compound & space group & functional & remark & volume [Å³/atom] \\
\hline
MgMnAl & Pmmm & hybrid DFT (HSE06) & doubtful & 21.0 \\